Calculated properties

We ran HISS on Sn5SiGe2 (Cm) and found that its energy of mixing from Si3Ge and Sn3Ge in the C2/m structure is 26.51 meV/atom.